DFT results

crystal; case; method; remark; Ru 3d5/2 binding energy shift relative to the substrate peak [eV]; initial-state contribution to the substrate-referenced ruthenium 3d5/2 binding-energy shift [eV]; core-hole screening contribution to the Ru 3d5/2 BE shift relative to the substrate signal [eV]
clean RuAl(110) slab; "surface Ru atom (bonded to H, 6 Al and 4 Ru, and to C and Pt of the adsorbate; 0.2 Å above the adsorbate-free surface's top heavy atom) beside reacted Pt(MeCp)Me3 (split into C8H12Pt (on Al and Ru), CH3 (on Al and Ru) and H (on Ru)), θ = 1.00 nm⁻²"; r²SCAN ΔSCF on r²SCAN+rVV10 geometries; "its lab check passed, but had no case like this; other products may be lower"; 0.61; 0.63; -0.02